| Formula | Symmetry | Case | Method | Remark | Result |
|---|---|---|---|---|---|
| Mg6HfO8 | Fm-3m | same cell size and shape as Mg6GeO8 | DFT (r2SCAN) | - | mean distance to the nearest neighbour 2.067 Å; mean distance from the Hf site to its 6 nearest neighbours 2.034 Å |
| Ba2Mn2Ni2Sb3As | C2 | - | SevenNet-l3i5 (machine-learned potential) | - | energy of formation -0.48 eV per atom |
| SrCaCl4 | P4/nmm | periodic 2/2 multilayer | CAM-B3LYP | - | computed band gap 9.48 eV |
| BaNbNO2 | P4mm | - | DFT (LDA) | - | volume 13.8 Å³ per atom |
| ScAlN2 | R-3m | at 5 GPa | DFT (r2SCAN) | - | volume 9.7 Å³ per atom |
| Cu2MgSiS4 | I-42m | - | DFT (PBEsol) | - | elastic constant C13 69.30 GPa; elastic constant C33 101.3 GPa; elastic constant C44 40.66 GPa; Poisson's ratio (Hill average) 0.341; longitudinal speed of sound in a polycrystal 5.954 km/s; transverse speed of sound in a polycrystal 2.928 km/s |
| Mg5ZnS2Te4 | P3m1 | - | AM05 | - | volume 29.5 Å³ per atom |
| Ga4SeSTe4 | P1 | - | hybrid DFT (HSE06) | doubtful: it includes the strain energy of another functional's geometry | energy of mixing from Ga2SeTe2 and Ga2STe2 in the Cc structure 0.509 meV/atom |
| Ti2Pt2GeSi | P-4m2 | (001)-plane biaxial strain: -2.4% | hybrid DFT (HSE06) | - | computed band gap 1.53 eV |
| In2AlGaS4 | I-42m | - | BEEF-vdW | - | lowest optical phonon at the zone centre (negative if imaginary) -49.24 cm⁻¹ |
| HfSTe | R-3m | - | HSE06+D3(BJ) | - | volume 25.0 Å³ per atom |
| HfZrNiS4 | Cm | (001)-plane biaxial strain: +2% | DFT (r2SCAN) | without LO-TO splitting | top optical phonon 370 cm⁻¹ |